Within ωB97M-V/SMD//B3LYP-D4 with no outer waters, [Co(NCS)(H2O)5]⁺ in aqueous solution (octahedral, quartet, ligand bound by 1 N; ligand, in any protonation state: thiocyanate) is found to have a Co-N(ligand) bond order (Wiberg) of 0.26, a minimum Co–water Wiberg bond order of 0.14 and a maximum Co–OH₂ Wiberg bond index of 0.15.